First-principles data

According to HSE06 hybrid DFT, SrZnBiH (11-20) (P3m1, no. 156) (t_film = 11.2 Å) has a computed minimum direct band gap of 1.725 eV.
According to HISS, Cs2Cd2SPo2 (010) (C2/m, no. 12) (t_film = 9.4 Å) has a computed minimum direct band gap of 2.405 eV.
At the rVV10 level, GaSF (Pnnm, no. 58) shows a computed minimum direct band gap of 2.582 eV.
According to HSE12s, the (11-20) surface of MgCuP (P63mc) (5.9 Å film) (remark: doubtful: the cells may differ in a second way, such as a distortion that only some of them made, so their differences needn't come from the stated change) has a computed minimum direct band gap of 2.111 eV.
According to HISS, FrLi2As (Pmmn, no. 59) has a computed minimum direct band gap of 1.165 eV.
At the HSE06 hybrid DFT level, the (010) surface of MgSiPAs (Cc) (4.1 Å film) shows a computed minimum direct band gap of 2.002 eV.
At the HISS+SOC level, the (110) surface of Sr2AuSb (Fm-3m) (8.2 Å film) shows a computed minimum direct band gap of 0.499 eV.
At the GW (G0W0@r2SCAN) level, Cs2CaCdI6 (10-10) (P-3m1, no. 164) (t_film = 7.1 Å) shows a computed minimum direct band gap of 5.520 eV.
At the HSE12s level, Zr2N2O (C2/m, no. 12) shows a computed minimum direct band gap of 3.240 eV.
According to HSEsol, PbCdOCl2 (010) (P21/c, no. 14) (t_film = 12.1 Å) has a computed minimum direct band gap of 4.484 eV.
According to evGW0@r2SCAN, SrI2 (R-3m) has a computed minimum direct band gap of 6.218 eV.
According to r2SCAN meta-GGA, Al3As2Sb (10-10) (P63mc, no. 186) (t_film = 3.6 Å) has a computed minimum direct band gap of 2.179 eV.
At the r2SCAN meta-GGA level, In2AlN2As (100) (Imm2, no. 44) (t_film = 3.7 Å) shows a computed minimum direct band gap of 2.198 eV.
According to HISS, a two-dimensional structure of CdI2-type SiS2 (2L) has a computed minimum direct band gap of 3.378 eV and a m_h* (harmonic average over directions) of 0.311 m_e.
At the HSE06+D3 level, a two-dimensional structure of TaS2H (R3m, no. 160) (4L) shows a computed minimum direct band gap of 2.987 eV.
At the HSEsol level, Tl5InS4 (C2/m, no. 12) shows a computed minimum direct band gap of 1.664 eV.
At the DFT (PBEsol) level, NaInSi2O6 (C2/c, no. 15) shows a computed minimum direct band gap of 3.790 eV.
At the r2SCAN+rVV10 level, a two-dimensional structure of SnGeSTe (Pm, no. 6) (1 monolayer) shows a computed minimum direct band gap of 1.038 eV.
At the HSE06 hybrid DFT level, the (111) surface of Tl2PtCl6 (Fm-3m) (11.2 Å film) shows a computed minimum direct band gap of 3.140 eV.
According to HSEsol+SOC, Ga2BAs2Sb (100) (Imm2, no. 44) (t_film = 9.7 Å) has a computed minimum direct band gap of 1.418 eV.
According to DFT-LDA, a two-dimensional structure of HfS2 (R-3m, no. 166) (2L) has a computed minimum direct band gap of 1.904 eV.
According to HSE06 hybrid DFT, NaGeP (11-20) (P63mc, no. 186) (t_film = 5.4 Å) has a computed minimum direct band gap of 1.831 eV.
According to HSE06 hybrid DFT, Cd5S4Se (100) (I-4, no. 82) (t_film = 9.3 Å) has a computed minimum direct band gap of 1.998 eV.
At the HSE06 hybrid DFT level, Cu2HgGeS2Se2 (110) (Fmm2, no. 42) (t_film = 11.2 Å) shows a computed minimum direct band gap of 0.322 eV.
According to HSE06 hybrid DFT, a two-dimensional structure of InTaOBr4 (C2, no. 5) (2L) has a computed minimum direct band gap of 2.031 eV and a m_h* (harmonic average over directions) of 0.439 m_e.
According to rSCAN, a two-dimensional structure of α-MgCl2 (R-3m, no. 166) (4L) has a computed minimum direct band gap of 6.611 eV. When bulk MgCl2 (R-3m) is measured, the band gap is 9.2 eV.
According to HISS+SOC, the (100) surface of Zr2TiO6 (P42/mnm) (4.8 Å film) has a computed minimum direct band gap of 6.263 eV.
At the HISS+SOC level, CsHO (100) (Pnma, no. 62) (t_film = 8.8 Å) shows a computed minimum direct band gap of 4.662 eV.
At the DFT (PBEsol) level, CuGeNO (Pmc21, no. 26) shows a computed minimum direct band gap of 1.261 eV.
At the HISS level, CdZn4Se2Te3 (R3m, no. 160) shows a computed minimum direct band gap of 1.431 eV.
According to HSE06 hybrid DFT, a thin (010)-oriented layer of Ag2PdF4 (~9 Å thick, indexed on the ordered crystal's axes, outermost F replaced by H) has a computed minimum direct band gap of 2.921 eV.
At the HSEsol level, the (11-20) surface of GaPbIO6 (P312) (10.3 Å film) shows a computed minimum direct band gap of 3.559 eV.